Calculations on AgMg2AlS4 (Pmn21) with HSE yield a theoretical least direct gap of 3.88 eV, a theoretical band gap with spin-orbit coupling of 3.74 eV, a density of 2.92 g/cm³ and an energy above competing phases of -1 meV/atom.
With r²SCAN+U, we obtain for Ni$_{3}$Mo$_{2}$O$_{11}$Te (C2/m) a theoretical least direct gap of 3.00 eV and a theoretical band gap with spin-orbit coupling of 2.95 eV.